According to SCAN, ordered Na$_{0.75}$Li$_{0.25}$Br (Pm$\bar{3}$m, no. 221) (remark: doubtful: it includes the strain energy of another functional's geometry) has an energy of mixing from NaBr and LiBr in the Fm-3m structure of 16.96 meV/atom.